We ran DD-PBE0 on an interstitial O2 molecule in amorphous Ga-Zn oxide (Ga:Zn = 1:5) (remark: a learned potential made the glass; not checked against measurements; it may sooner change its charge at most sites; a lower hop is often missed; one hop doesn't show how mobile it is) and found that its SD of the minimum one-step O₂ hopping barrier across sites bordering voids (charge state 0) is 0.49 eV.